DFT results

crystal & space group & case & theory & remark & average electron effective mass [mₑ] \\
\hline
zinc aluminate spinel & #227 & (001) biaxial strain, ε = +3% & DFT-PBEsol & - & 0.32 \\
Sc2GeHfO7 & #8 & under biaxial strain of +2% in the (001) plane, other dimensions fixed & DFT-r2SCAN & - & 1.79 \\
Al7GaN8 & #25 & +1.5% [001] uniaxial strain & DFT-PBEsol & - & 0.37 \\
Bi4Mg4SrBa & #164 & +1.2% [1-100] uniaxial strain & DFT-PBE & - & 0.03 \\
VLi7As4 & #15 & sheared by +3.6% between the [100] and [010] axes & DFT-PBEsol & - & 1.59 \\
laffittite (HgAgAsS3) & - & (001) biaxial strain, ε = -0.5% & mBJ & - & 0.58 \\
Ti3HfO8 & #65 & (100) biaxial strain, ε = +1.5% & GLLB-SC & doubtful & 1.42 \\
B-Ta2O5 & C2/c & - & DFT-PBEsol & - & 1.80 \\